DFT results

Formula & Symmetry & Case & Method & E_vac − E_VBM [eV] \\
\hline
Cu2MgGeSe4(001) slab & I-42m, tetragonal & terminated by half a layer of Cu over 2 Se, from the bulk band edges & DFT-HSE06 & 5.4 \\
KIn3Cr2O8(OH)6(01-12) slab & R-3m, rhombohedral & terminated by 2 O over 2 H, KIn, 2 H, 2 O, O, 2 O, O and CrH, from the bulk band edges & DFT-r2SCAN & 7.8 \\
CdGaAsS(11-20) slab & R3m, rhombohedral & terminated by CdGaAsS over CdGaAsS, from the bulk band edges & DFT-r2SCAN & 5.5 \\
lanarkite-type dilead molybdate(100) slab & - & terminated by O over Mo, from the bulk band edges & DFT-r2SCAN & 7.5 \\